ordered Sn0.5Ge0.25Si0.25 in Pmm2, no. 25; DFT (PBE); volume 29.2 Å³ per atom
CrTiSiN in R3m, no. 160, +2% (0001) biaxial strain; DFT (PBEsol); volume 11.6 Å³ per atom
OsTcO6 in P4/mmm, no. 123; PET-MAD-S 1.6 (machine-learned potential); volume 13.0 Å³ per atom
ZnP4 in P4_12_12, no. 92, under uniaxial strain of +2.4% in the [100] direction; MACE-MPA-0 (machine-learned potential); volume 18.5 Å³ per atom